DFT results

- rock salt ScN: r²SCAN −ΔE for reaction with Mg(s) 0.00 eV per Mg atom, first-step mass gain due to Mg uptake 0.0 %